GeS2 in non-crystalline form, one HCl molecule, at one cell's bottleneck, in a ring of 12 Ge and 12 S atoms, centred 2.68 Å from the nearest atom of the undisturbed glass, closest contact H to S 2.26 Å by r2SCAN+rVV10 (remark: a learned potential made the glass; for the intact gas, which may also react with the glass; the top is approximate, as no saddle converged) → site-to-site jump distance across the barrier 3.8 Å, largest net host-atom displacement for the hop across the barrier 0.3 Å, ΔE‡ for that one hop from the shallower to the deeper site (coarser settings) 0.32 eV, diffusion barrier of that individual hop from its more stable site, with coarser settings 0.41 eV
amorphous MgAl2O4, one Kr atom, at one cell's bottleneck, in a ring of 4 Al, 1 Mg and 5 O atoms, centred 1.98 Å from the nearest atom of the undisturbed glass, closest contact Kr to O 2.49 Å by r2SCAN+rVV10 (remark: a learned potential made the glass; bonds of the glass change; a lower path may be missing) → site-to-site jump distance across the barrier 3.0 Å, largest net host-atom displacement for the hop across the barrier 1.2 Å, ΔE‡ for that one hop from the shallower to the deeper site (coarser settings) 1.06 eV, diffusion barrier of that individual hop from its more stable site, with coarser settings 2.09 eV
GeSe in non-crystalline form, one H2O molecule, at one cell's bottleneck, in a ring of 8 Ge and 6 Se atoms, centred 2.29 Å from the nearest atom of the undisturbed glass, closest contact O to Ge 2.09 Å by r2SCAN+rVV10 (remark: a learned potential made the glass; a lower path may be missing) → site-to-site jump distance across the barrier 1.2 Å, largest net host-atom displacement for the hop across the barrier 2.4 Å, ΔE‡ for that one hop from the shallower to the deeper site (coarser settings) 0.33 eV, diffusion barrier of that individual hop from its more stable site, with coarser settings 0.33 eV
TiSi2O6 in non-crystalline form, one Xe atom, at one cell's bottleneck, in a ring of 4 Ti, 4 Si and 8 O atoms, centred 1.75 Å from the nearest atom of the undisturbed glass, closest contact Xe to O 2.91 Å by r2SCAN+rVV10 (remark: a learned potential made the glass; bonds of the glass change) → site-to-site jump distance across the barrier 5.7 Å, largest net host-atom displacement for the hop across the barrier 0.9 Å, ΔE‡ for that one hop from the shallower to the deeper site (coarser settings) 1.20 eV, diffusion barrier of that individual hop from its more stable site, with coarser settings 2.13 eV
Si30B8O72 glass (a borosilicate with cation ratio B:Si = 4:15), one HF molecule, at one cell's bottleneck, in a ring of 8 Si and 8 O atoms, centred 2.22 Å from the nearest atom of the undisturbed glass, closest contact H to O 1.70 Å by r2SCAN+rVV10 (remark: the glass is a bond-switching model) → site-to-site jump distance across the barrier 3.1 Å, largest net host-atom displacement for the hop across the barrier 0.4 Å, ΔE‡ for that one hop from the shallower to the deeper site (coarser settings) 0.21 eV, diffusion barrier of that individual hop from its more stable site, with coarser settings 0.22 eV
amorphous Si4O5N2, one H2O molecule, at one cell's bottleneck, in a ring of 7 Si, 3 N and 4 O atoms, centred 2.07 Å from the nearest atom of the undisturbed glass, closest contact H to O 1.73 Å by r2SCAN+rVV10 (remark: a learned potential made the glass; for the intact gas, which may also react with the glass; a lower path may be missing) → site-to-site jump distance across the barrier 2.6 Å, largest net host-atom displacement for the hop across the barrier 0.6 Å, ΔE‡ for that one hop from the shallower to the deeper site (coarser settings) 0.39 eV, diffusion barrier of that individual hop from its more stable site, with coarser settings 1.42 eV